amorphous SiO₂ surface with 1.4 free OH/nm², etch step (*O)2SiF2 + HF(g) + HF(g) → (*O)SiF3 + *OH + HF(g) (HF breaking the Si-O back bond, with a second HF as the proton's relay; once the site has reacted with 1 HF), at the silicon atom that originally has 1.58 and 1.58 Å Si-F bonds and 1.59 and 1.61 Å Si-O bonds, losing the 1.59 Å bond, 1.45 nm² per cell / HSE06-D3(BJ)//r²SCAN+rVV10 with a ωB97M-V cluster correction (remark: not checked against measurements; one patch of a glass that a learned potential made; one site of one small amorphous model; the surface is metastable, as it has a lower form) / total adsorption energy of the two co-adsorbed reactants (negative for exothermic adsorption): -0.93 eV
a-Si₂N₂O (1.7 NH₂ nm⁻², 3.4 OH nm⁻², 3.4 NH nm⁻²), etch step (*N)(*O)2SiF + HF(g) + HF(g) → (*N)(*O)SiF2 + *OH + HF(g) (HF breaking the Si-O back bond, with a second HF as the proton's relay), at the Si initially bonded to F (1.59 Å), O (1.62 Å), O (1.62 Å) and N (1.70 Å), breaking its 1.62 Å bond, 1.18 nm² cell / HSE06-D3(BJ)//r²SCAN+rVV10 (remark: not checked against measurements; one patch of a glass that a learned potential made; one site of one small amorphous model; the surface is metastable, as it has a lower form) / total adsorption energy of the two co-adsorbed reactants (negative for exothermic adsorption): -1.41 eV
a-Si₃N₄ (NH₂ areal density = 4.3 nm⁻², NH areal density = 4.3 nm⁻²), etch step (*N)SiF3 + HF(g) + H2O(g) → *NH + H2O(g) + SiF4(g) (HF breaking the last Si-N back bond, with H2O as the proton's relay; once the site has reacted with 2 HF; the site also has a dative bond to *NH2), target Si starting with three Si–F bonds (1.61, 1.61, 1.63 Å) and two Si–N bonds (1.72, 2.15 Å), 1.72 Å bond severed, in-plane cell area 1.16 nm² / r²SCAN+rVV10 (remark: not checked against measurements; one patch of a glass that a learned potential made; one site of one small amorphous model; the surface is metastable, as it has a lower form) / total adsorption energy of the two co-adsorbed reactants (negative for exothermic adsorption): -1.36 eV
Si(111) with a monolayer of H (one on each outermost Si atom), etch step (*Si)3Si(OH) + H2O(g) + NH3(g) → (*Si)2Si(OH)2 + *SiH + NH3(g) (H2O breaking the Si-Si back bond, with NH3 as the proton's relay), supercell cross-section 1.15 nm² / RPBE//r²SCAN+rVV10 (remark: not checked against measurements) / total adsorption energy of the two co-adsorbed reactants (negative for exothermic adsorption): -0.48 eV / ΔE_rxn with reactants and products at infinite separation: 0.46 eV / reaction energy before product desorption (relative to isolated reactants): 0.46 eV / E_des of the gaseous product: 0.00 eV
OH/H₂O-terminated GaN(0001) (3:1 ratio, one ligand on every top Ga), etch step *Ga + *OH + HCl(g) + H2O(g) → *Ga-Cl + H2O(g) + H2O(g) (HCl turning OH into H2O, with H2O as the proton's relay), 1.05 nm^2 surface supercell / ωB97M-V//r²SCAN+rVV10 (remark: not checked against measurements; the polar slab has an unscreened field; the surface is metastable, as it has a lower form) / total adsorption energy of both molecules before reaction, negative if bound: -0.91 eV / ΔE (separated reactants → separated products): -0.61 eV / reaction energy from the separated reactants to the separated products, at the best site found: -0.63 eV / ΔE from separated reactants to adsorbed products, prior to desorption: -0.88 eV / desorption energy of the two gaseous products together: 0.26 eV
Ge(111) with a monolayer of H (one on each outermost Ge atom), etch step (*Ge)SiH2Cl + HF(g) + H2O(g) → *GeH + H2O(g) + SiH2ClF(g) (HF breaking the last Si-Ge back bond, with H2O as the proton's relay), supercell cross-section 1.25 nm² / RPBE//r²SCAN+rVV10 (remark: not checked against measurements) / total adsorption energy of the two co-adsorbed reactants (negative for exothermic adsorption): -0.27 eV / ΔE_rxn with reactants and products at infinite separation: -1.12 eV / reaction energy before product desorption (relative to isolated reactants): -0.91 eV / desorption energy E_des of both gas-phase products: -0.21 eV